Q: What does MS2 give for L12 Ni₃Ge?
A: The volume per atom is 10.9 Å³ per atom.